With PBE0-D3(BJ)/SMD//B3LYP-D4, we obtain for the wet-etch reaction in which OH⁻(aq) breaks the Si-Si bond of silicon native oxide modeled as a SiH(OSiH$_3$)$_2$-SiH$_3$ cluster (microsolvated by 3 extra waters, 1 mol/L etchant, associative route) (remark: this method missed its lab check) a free energy of TS1 (Si–O formation with H transfer) relative to the isolated reactants at 25 °C of 40.1 kJ mol⁻¹.
With ωB97M-V/SMD//B3LYP-D4, we obtain for Si-C scission of SiF$_3$-CH$_2$OH by F⁻ in water, modelling a low-k film before or after plasma exposure (microsolvated by 3 extra waters, 1 mol/L etchant, associative route) (remark: this method missed its lab check; no saddle was found, so a constrained structure stands in for it) a free energy of the Si–F bond-forming transition state TS1 relative to the isolated reactants at 25 °C of 27.8 kJ mol⁻¹.
With r2SCAN-D4/SMD//B3LYP-D4, we obtain for the aqueous cleavage of the Si-H bond of Si(SiH3)F2-H (a cluster model of silicon) by HF2⁻ with NH4⁺ (3 further explicit waters, etchant at 1 mol/L, its parts already together, associative path) (remark: this method missed its lab check; no saddle was found, so a constrained structure stands in for it) a free energy of the Si–F bond-forming transition state TS1 relative to the isolated reactants at 25 °C of 29.9 kJ mol⁻¹.
With ωB97M-V/SMD//B3LYP-D4, we obtain for the aqueous reaction SiF$_3$-NHSiF$_3$ + HF + H$_3$O⁺ (Si–N cleavage, silicon nitride cluster model) (associative mechanism, 3 additional explicit waters, preformed etchant complex at 1 mol/L) (remark: this method missed its lab check; in ωB97M-V/SMD it lies below a neighboring minimum, so is no barrier from that side) a free energy of TS1 (Si–F formation with H transfer) relative to the isolated reactants at 25 °C of 27.2 kJ mol⁻¹.
With LC-ωPBE-D3(BJ)/SMD//B3LYP-D4, we obtain for Hf–O bond cleavage in Hf(OH)F$_2$-OHf(OH)$_3$ (a cluster model of HfO$_2$) by HF together with H$_3$O⁺ in aqueous solution (3 extra explicit H2O, [preassociated etchant] = 1 M, via initial coordination of the entering group to the metal) (remark: this method missed its lab check; a structure keeps a stray imaginary mode; includes the metal's uptake of water; the metal may hold too few waters; forms with a further bridge, which can be much lower, were left out) a free energy of the Hf–F bond-forming transition state TS1 relative to the isolated reactants at 25 °C of -128.8 kJ mol⁻¹.
With LC-ωPBE-D3(BJ)/SMD//B3LYP-D4, we obtain for the aqueous cleavage of the Nb-O bond of NbO(OH)2-ONbO(OH)2 (a cluster model of Nb2O5) by HF with H3O⁺ (3 further explicit waters, etchant at 1 mol/L, its parts already together, a path on which the metal first binds the new group) (remark: this method missed its lab check; includes the metal's uptake of water; the metal may hold too few waters; forms with a further bridge, which can be much lower, were left out) a free energy of TS1 (Nb–F formation with H transfer) relative to the isolated reactants at 25 °C of -25.5 kJ mol⁻¹, a Gibbs free energy change from the separated reactants to the bond-intact intermediate bearing a new non-water ligand on the metal center at 25 °C of -85.5 kJ mol⁻¹, a Gibbs free energy of TS2 (Nb–O bond cleavage) relative to the separated reactants at 25 °C of -50.1 kJ mol⁻¹ and a free energy of the product complex with respect to the isolated reactants at 25 °C of -72.5 kJ mol⁻¹.
With r2SCAN-D4/SMD//B3LYP-D4, we obtain for Hf–O bond cleavage in HfF$_3$-OHf(OH)$_3$ (a cluster model of HfO$_2$) by HF together with H$_3$O⁺ in aqueous solution (3 extra explicit H2O, [preassociated etchant] = 1 M, via initial coordination of the entering group to the metal) (remark: this method missed its lab check; includes the metal's uptake of water; the metal may hold too few waters; forms with a further bridge, which can be much lower, were left out) a free energy of the Hf–F bond-forming transition state TS1 relative to the isolated reactants at 25 °C of -112.7 kJ mol⁻¹, a Gibbs free energy change from the separated reactants to the bond-intact intermediate bearing a new non-water ligand on the metal center at 25 °C of -183.9 kJ mol⁻¹, a Gibbs free energy of TS2 (Hf–O bond cleavage) relative to the separated reactants at 25 °C of -140.4 kJ mol⁻¹ and a free energy of the product complex with respect to the isolated reactants at 25 °C of -177.4 kJ mol⁻¹.
With ωB97M-V/SMD//B3LYP-D4, we obtain for the aqueous reaction Si(OH)$_3$-OH + H$_3$O⁺ (acid hydrolysis of the Si-O bond) (microsolvated by 4 extra waters, 1 mol/L etchant, associative route) (remark: this method missed its lab check; in ωB97M-V/SMD it lies below a neighboring minimum, so is no barrier from that side; probably too high, as the hydronium must stay beside the bond) a free energy of TS1 (Si–O formation with H transfer) relative to the isolated reactants at 25 °C of 60.5 kJ mol⁻¹.
With r2SCAN-D4/SMD//B3LYP-D4, we obtain for germanium–germanium bond cleavage of GeH(OH)$_2$–GeH$_3$ by HF with H$_3$O⁺ in water, modelling germanium (associative mechanism, 3 additional explicit waters, preformed etchant complex at 1 mol/L) (remark: this method missed its lab check; in ωB97M-V/SMD it lies below a neighboring minimum, so is no barrier from that side) a relative Gibbs free energy of TS1 (Ge-F bond forming and 2 H transfers, 25 °C, separated reactants set to zero) of 56.4 kJ mol⁻¹.
With LC-ωPBE-D3(BJ)/SMD//B3LYP-D4, we obtain for the cleavage of the Ta–O bond by NH$_3$ in water for the TaO(OH)$_2$-OTaO(OH)$_2$ cluster model of Ta$_2$O$_5$ (3 added explicit waters, c(etchant) = 1 mol/L, via initial addition of the new group to the metal) (remark: this method missed its lab check; includes the metal's uptake of water; the metal may hold too few waters; forms with a further bridge, which can be much lower, were left out) a free energy of TS1 (Ta–N formation with H transfer) relative to the isolated reactants at 25 °C of -38.4 kJ mol⁻¹ and a Gibbs free energy of TS2 (Ta–O bond cleavage) relative to the separated reactants at 25 °C of -36.9 kJ mol⁻¹.
Calculations on the aqueous cleavage of the Si-O bond of Si(OH)3-OH by acetic acid (microsolvated by 3 extra waters, 1 mol/L etchant, associative route) with LC-ωPBE-D3(BJ)/SMD//B3LYP-D4 (remark: this method missed its lab check; no saddle was found, so a constrained structure stands in for it) yield a free energy of the Si–O bond-forming transition state TS1 relative to the isolated reactants at 25 °C of 68.6 kJ mol⁻¹.
With LC-ωPBE-D3(BJ)/SMD//B3LYP-D4, we obtain for the aqueous oxidation of the Si-Sb bond of SiH2(OH)-SbH2 (a cluster model of antimony-doped silicon) by H2O2 with F⁻ (3 additional explicit water molecules, 1 M preassociated etchant, stepwise oxidation) (remark: this method missed its lab check) a free energy of TS1 (Si–O formation with H transfer) relative to the isolated reactants at 25 °C of 46.7 kJ mol⁻¹, a relative free energy ΔG of the adduct IM1 at 25 °C (separated reactants taken as zero) of 49.1 kJ mol⁻¹, a Gibbs free energy change at 25 °C from the separated reactants to the second intermediate, with the bond broken and a new group bonded to the central atom of 35.6 kJ mol⁻¹, a Gibbs energy of the third transition state relative to the separated reactants (Sb-O forms, O-O breaks and 3 H transfers, 25 °C) of 93.3 kJ/mol and a free energy of the product complex with respect to the isolated reactants at 25 °C of -404.1 kJ mol⁻¹.